DFT results

hexagonal lanthanum oxide (space group P-3m1, no. 164), K interstitial defect (K_i), minimum-energy geometry along the jump path by DFT-HSE06 (remark: not checked against measurements) → ΔV_rel (q = +1, E_F = E_V) 14.0 Å³, ΔV_rel (q = +1, E_F = E_C) 14.9 Å³
amorphous SiCN:H with a hydrogen content of 39 at.% (simulation cell Si36N22C28H54), reaction Si-CH3 + HCl → Si-Cl + CH4 of one molecule with one Si-CH3 bond, representative scissile bond of 1.86 Å, attacked Si center bearing 2 N and 2 C, departing C bearing 3 H and 1 Si, angled 110°, 110° and 113° from that bond by transition-state theory on r2SCAN+rVV10 (remark: not checked against measurements; the glass is a bond-switching model; may be several orders of magnitude too high; the highest of 2 saddles; a higher saddle may lie on the way; no tunnelling or back reaction) → log10 rate coefficient (s⁻¹, molecule already at the bond, 25 °C) -10.7, log10(r/s⁻¹) for the per-bond rate r at 25 °C and an equilibrium gas pressure of 1 bar -14.5
polar orthorhombic (Pca21) Hf0.5Zr0.5O2 with Lu on 6.25% of the cation sites and Ta on 6.25% of the cation sites, σ = 0, single SQS configuration, Hf14Zr14Lu2Ta2O64 by DFT-PBEsol (remark: not checked against measurements) → unit-cell parameter a 5.243 Å, unit-cell parameter b 5.036 Å, c-axis length 5.060 Å
reaction Mo(N(CH3)2)4(NH2)* → Mo(N(CH3)2)4(NH)* + H* on Mo/N-terminated β-Mo2N(001) by r2SCAN+rVV10//rev-vdW-DF2 (remark: the same calculation in rev-vdW-DF2 missed its lab check; may include the slab's own magnetism) → E_a from the adsorbed reactant 1.56 eV
gas-phase dissociation MoO(acac) → MoO + acac, acac: acetylacetonato by B2GP-PLYP-D3(BJ)//ωB97X-D3(BJ) (remark: not checked against measurements; a ground state's spin is unsure) → BDE(0 K) 5.34 eV
OH-terminated amorphous Al2O3 (7.2 OH nm⁻²), reaction OH* + CF3C2H4SH → C3H4F3S* + H2O, 1.11 nm² surface unit cell, gas-phase pressure of 10 Pa by transition-state theory on HSE06-D3(BJ)//r2SCAN+rVV10 (remark: r2SCAN+rVV10 missed its lab check on sticking probabilities; a lower path may exist; one patch of a glass that a learned potential made; the slab has a lower form) → Arrhenius E_a of the reaction from the adsorbed state at 250 °C 0.91 eV, log10 of the rate constant from the adsorbed state in s⁻¹ at 250 °C 3.2, log10 k_r (reverse reaction, k_r in s⁻¹) at 250 °C 3.4, log10 of the reactive sticking coefficient at 250 °C -6.5
homogeneous gas reaction in which SiH2Cl2 and Al(CH3)3 swap ligands to yield SiHCl2CH3 and AlH(CH3)2 by CCSD(T)//ωB97X-D3(BJ) (remark: not checked against measurements) → enthalpy of activation at 298 K (singlet pathway, from separated reactants) 67.3 kJ/mol
bixbyite indium oxide, As substitutional on In (As_In), In site with S6 symmetry, charge state +2, free-carrier scattering neglected, defect concentration 1 × 10²⁰ cm⁻³ by r2SCAN + T-matrix and Boltzmann transport (remark: this method missed its lab check on dopants that give free carriers; the defect's scattering is probably a little low) → average inverse relaxation time for phonon-defect scattering at 0.5 THz 0.012 ns⁻¹, average inverse relaxation time for phonon-defect scattering at 1 THz 0.20 ns⁻¹, average inverse relaxation time for phonon-defect scattering at 1.5 THz 1.1 ns⁻¹, average inverse relaxation time for phonon-defect scattering at 2 THz 3.8 ns⁻¹, average inverse relaxation time for phonon-defect scattering at 3 THz 34 ns⁻¹, average inverse relaxation time for phonon-defect scattering at 4 THz 77 ns⁻¹
IGZO (space group P2/m, no. 10), pair made of a H interstitial defect and an O self-interstitial (H_i–O_i), ordered cations, spin moment of 1 μB in the 0 charge state and 0 μB in the -1 charge state by DFT-r2SCAN (remark: one charge is never the lowest (negative U); such barriers missed their lab check, and real ones can be far lower) → ΔE_b for electron capture, q = 0 (classical, from potential energy curves along the configuration coordinate) 0.00 eV, classical hole-capture energy barrier from the crossing of the configuration-coordinate curves, initial charge -1 0.01 eV
polar orthorhombic (Pca21) ZrO2 with Sr on 3.12% of the cation sites and compensating vacancies on 1.56% of the O sites, (001) film at -1% biaxial strain, one quasi-random Zr31SrO63 cell, lowest unconstrained path found for polarization reversal in 32 formula units by DFT-PBEsol (remark: not checked against measurements) → energy barrier for polarization reversal 25.9 meV per formula unit
otherwise unpassivated Al0.25Ga0.75N(10-10) surface, reaction CH3* + H* → CH4(g) (recombinative desorption) at two bonded surface atoms (Ga-CH3 and N-H), 1.29 nm² supercell by RPBE//r2SCAN+rVV10 (remark: r2SCAN+rVV10 missed its lab check on barriers; one random arrangement of the alloy) → E_a 2.37 eV, ΔE‡_rev (adsorbed products) 1.12 eV
AlN(0001) with θ(NH2) = 0.75 and θ(NH3) = 0.25 per top-layer Al atom, reaction N-H* + butanal → N-(butanal·H)*, surface cell area 1.00 nm² by HSE06-D3(BJ)//r2SCAN+rVV10 (remark: r2SCAN+rVV10 missed its lab check on barriers; the polar slab has an unscreened field) → energy of the transition state with respect to the separated reactants 0.27 eV
clean NiSi(010) (Pnma setting, b the shortest axis), surface Ni atom (bonded to 4 Si, and to C and Al of the adsorbate; 0.2 Å above the adsorbate-free surface's top heavy atom) beside reacted AlEt3 (split into C4H10Al (on Ni) and C2H5 (on Si)), coverage = 0.89/nm2 by r2SCAN ΔSCF on r2SCAN+rVV10 geometries (remark: its lab check passed, but had no case like this; the thin slab distorts; the surface is metastable, as it has a lower form; other products may be lower) → ΔBE(Ni 2p3/2) vs. the substrate peak -0.52 eV, initial-state term of ΔE_B(Ni 2p3/2) relative to the substrate line -0.50 eV, Ni 2p3/2 XPS shift due to final-state effects, measured from the substrate's own peak -0.02 eV
aluminum (space group Fm-3m, no. 225), (111) cleavage through a layer of substitutional W on Al sites, 1 W per 4 primitive in-plane unit cells (planar density 3.63 × 10¹⁴ cm⁻²), electrically neutral cell, fracture plane between layers initially 2.30 Å apart by PBEsol on rescaled r2SCAN geometries (remark: not checked against measurements) → change in unrelaxed cleavage energy per W atom with respect to the pristine crystal 0.92 eV, σ_max of the rigid traction–separation curve (estimated at the r²SCAN peak position) 16.0 GPa, estimated change in peak cohesive stress (σ_max − σ_max,pure)/σ_max,pure at the r2SCAN peak-traction opening 32.0 %
zinc-blende GaAs (space group F-43m), Fe on Ga's site, neutral, 5 unpaired electrons, 1e20 defects/cm³ by PBEsol (partly with r2SCAN force constants) + T-matrix and Boltzmann transport (remark: the same calculation in r2SCAN missed its lab check; leaves out scattering by the defect's spin or reorientation; the change in the bonds probably reaches beyond the atoms calculated) → average inverse relaxation time for phonon-defect scattering at 0.5 THz 0.030 ns⁻¹, average inverse relaxation time for phonon-defect scattering at 1 THz 0.60 ns⁻¹, average inverse relaxation time for phonon-defect scattering at 1.5 THz 4.3 ns⁻¹, average inverse relaxation time for phonon-defect scattering at 2 THz 16 ns⁻¹, average inverse relaxation time for phonon-defect scattering at 3 THz 28 ns⁻¹, average inverse relaxation time for phonon-defect scattering at 4 THz 5.6 ns⁻¹
CoCl2(10-14), reaction Co(Me2amd)2* → Co vacancy + Co(Me2amd)2(g) (Me2amd = N,N'-dimethylacetamidinate) at a top Co atom (originally bonded to 5 Cl), 1.49 nm² cell by r2SCAN+rVV10 (remark: not checked against measurements; another spin state is close in energy) → desorption energy of the volatile etch product 2.88 eV
MoOBr2 on Si-terminated tetragonal MoSi2(112) by optB88-vdW//rev-vdW-DF2 (remark: the same calculation in rev-vdW-DF2 missed its lab check on binding energies; some starts fell apart, so it may be short-lived) → harmonic Gibbs free energy of adsorption at 10 Pa and 200 °C -2.65 eV, harmonic Gibbs free energy of adsorption at 10 Pa and 300 °C -2.35 eV, harmonic Gibbs free energy of adsorption at 10 Pa and 400 °C -2.05 eV
M-phase (P21/c) Hf0.5Zr0.5O2 (111) film with 3 layers of metal ions and vacuum on both sides, layer-by-layer Hf/Zr alternation, 4 O per surface exchanged for F (2 F per O) in a 49 Å² cell by one-shot HSE06 on r2SCAN+rVV10 orbitals and geometries (remark: this method missed its lab check; the k-mesh can miss a band edge) → mean bulk-based ionization potential (IP) of the top and bottom surfaces 10.66 eV
aqueous cleavage of the Zn-O bond of Zn(OH)(H2O)2-OSn(OH)3 (a cluster model of an oxide of In, Ga, Zn or Sn, such as IGZO or ITO) by oxalic acid, 3 additional explicit waters, etchant concentration 1 mol/L, via initial coordination of the entering group to the metal by LC-ωPBE-D3(BJ)/SMD//B3LYP-D4 (remark: this method missed its lab check; the vibrations don't confirm a saddle; the metal has fewer neighbors than in many solids, so may react far more easily than its film; the metal may hold too few waters; ωB97M-V's barriers on metals are below measured ones; forms with a further bridge, which can be much lower, were left out) → Gibbs free energy of activation ΔG‡ at 25 °C for the greatest climb from the reactants or any previously reached minimum 40.7 kJ/mol, common logarithm of the transition-state theory (TST) rate per bond per second in 1 molar etchant at 25 °C 5.7
CH3C adlayer on the Al/Ir-terminated IrAl(110) surface, supercell area of 1.02 nm² by RPBE//rev-vdW-DF2 (remark: not checked against measurements) → E_f per adsorbate at 1.0 nm⁻² (average, referenced to CH4(g) and H2(g)) 2.22 eV, E_f per adsorbate at 2.0 nm⁻² (average, referenced to CH4(g) and H2(g)) 2.30 eV, E_f per adsorbate at 2.9 nm⁻² (average, referenced to CH4(g) and H2(g)) 2.40 eV, E_f per adsorbate at 4.9 nm⁻² (average, referenced to CH4(g) and H2(g)) 2.77 eV, E_f per adsorbate at 5.9 nm⁻² (average, referenced to CH4(g) and H2(g)) 2.87 eV, E_f per adsorbate at 7.8 nm⁻² (average, referenced to CH4(g) and H2(g)) 3.02 eV
gas-phase dissociative ionization e⁻ + InH(NMe3) → InH + NMe3⁺ + 2 e⁻ by B2GP-PLYP-D3(BJ)//ωB97X-D3(BJ) (remark: not checked against measurements) → thermochemical threshold at 0 K 8.30 eV
H on S's site in free-standing monolayer 1T-HfS2 by r2SCAN+rVV10 → favoured charge state q for E_F in the middle of the gap 1 e
the gas-phase dissociative electron attachment e⁻ + SnMe3(CH2Ph) → SnMe3 + CH2Ph⁻ by ωB97M-V//ωB97X-D3(BJ) (remark: not checked against measurements) → thermochemical threshold at 0 K 1.68 eV
gaseous ZrCl(OMe)2⁻, singlet, anion of: chlorodimethoxozirconium by ωB97X-D3(BJ) → ZPE correction 2.252 eV
copper (space group Fm-3m, no. 225), (100) cleavage through a layer of substitutional Sb on Cu sites, 1 Sb per 4 primitive in-plane unit cells (planar density 3.92 × 10¹⁴ cm⁻²), electrically neutral cell, fracture plane between layers initially 1.79 Å apart by RPBE on rescaled r2SCAN geometries (remark: not checked against measurements) → relaxed work of separation W_sep (both surfaces combined) 1.588 J m-2
CH4 adsorption complex on OH-covered amorphous HfO2, with 6.7 OH groups/nm², molecular adsorption, coverage 0.84 nm⁻² by r2SCAN+rVV10 (remark: one small patch, and a learned potential made the glass) → adsorption-induced deformation energy of the surface 0.00 eV, adsorbate deformation energy 0.00 eV, interaction energy between the deformed adsorbate and the deformed surface -0.29 eV, non-local dispersion part of the adsorption energy -0.17 eV, ΔZPVE upon adsorption 0.03 eV, highest adsorbate harmonic frequency 3135 cm⁻¹
gas-phase reaction vtms → Si(CH3)3 + CH2CH, vtms: vinyltrimethylsilane, SiC5H12 by optB88-vdW//PBE0-D3(BJ) (remark: not checked against measurements) → ΔH_rxn at 298 K 394.7 kJ/mol
Ni4YSi (space group Cmmm, no. 65), crystal structure from r2SCAN, cell edges c, a, b in order of increasing length by HSE06 + Boltzmann transport with a constant mean free path (remark: not checked against measurements) → Δρ_⊥/ρ_0 (orbital, averaged over three axes, Bλ = 100 T·nm) 1.5 %, Δρ_⊥/ρ_0 (orbital, averaged over three axes, Bλ = 1000 T·nm) 43 %, longitudinal orbital magnetoresistance Δρ/ρ at Bℓ = 100 T nm, averaged over three axes 0.83 %, longitudinal orbital magnetoresistance Δρ/ρ at Bℓ = 1000 T nm, averaged over three axes 21 %
Pca2₁ ZrO2 with 6.25% Lu on cation sites, compensated by vacancies on 1.56% of O sites, (111) thin film under 0% epitaxial strain, equal biaxial, one Zr30Lu2O63 SQS supercell, single-domain, Cartesian 1 along the longest lattice vector of the polar cell, 3 along +P with fluorite as the zero of polarization by r2SCAN+rVV10 (remark: not checked against measurements) → piezoelectric strain coefficient d33,f of a clamped thin film, normal to the film plane -1.63 pm/V
Pca21 Y:ZrO2 (6.25% Y on the cation sublattice, 1.56% compensating V_O on the O sublattice, dopants filling adjacent (001) cation planes in sequence), σ = 0, Zr30Y2O63 simulation cell, monodomain, direction 1 = longest axis, direction 3 = +P defined from the fluorite structure by DFT (LDA) (remark: not checked against measurements) → elastic stiffness C44 73 GPa, elastic stiffness C55 73 GPa, elastic stiffness C66 105 GPa
rutile-type TiO2 with 1 Sn substituted for Ti per 16 formula units, stress-free, space group Cm, the ideal rutile cell's axes a ≤ b, single domain at 0 K and fixed strain by DFT-PBEsol (remark: the same calculation in r2SCAN+rVV10 missed its lab check; functionals disagree on whether it's polar; the cell is polar, so this may be a frozen ferroelectric's response; undoped rutile TiO2 comes out much too soft) → ε_r along c between E = −1 and +1 MV/cm 358, P_c(E_c = 1 MV/cm) − P_c(0) for a field along c 31.65 μC cm⁻², stored energy density at 1 MV/cm along the c axis 8.76 J/cm³
hexagonal wurtzite Zn0.67Mg0.33O having Li on 4.17% of its cation sites and compensating vacancies on 2.08% of its O sites, σ = 0, single SQS configuration, Zn30Mg16Li2O47 by DFT-r2SCAN (remark: the same calculation in r2SCAN+rVV10 missed its lab check) → ordinary component of the high-frequency dielectric tensor, E ⊥ c 3.56, ε_zz^∞ (z ∥ c) 3.63